DFT results

compound  symmetry  case  theory  remark  ΔE_sub [eV]
Nb  Im-3m  V substituting for Nb, 1 in 32  GGA-PBE  -  0.2
intermetallic NiAl₂  I4/mmm, tetragonal  Ga-for-Al substitution, 1 out of 18  TPSS  doubtful: it includes the strain energy of another functional's geometry  0.1
In4PN3  P-43m  Ge substituting for P, 1 in 4  r²SCAN  -  2.5
ScGeSbTe₄  R3m, rhombohedral  In-for-Ge substitution, 1 out of 4  rev-vdW-DF2  -  -0.4
1T-SnSSe  -  Cl-for-S substitution, 1 out of 9  LDA  doubtful: it includes the strain energy of another functional's geometry  -0.6
Zr2Rh  I4/mcm  Fe substituting for Rh, 1 in 8  r²SCAN  -  1.9
cubic SnTe  -  Se-for-Te substitution, 1 out of 16  GGA-PBEsol  -  -0.2
hafnium platinum silicide HfPtSi  Pnma, orthorhombic  In-for-Si substitution, 1 out of 8  GGA-PBE  -  2.3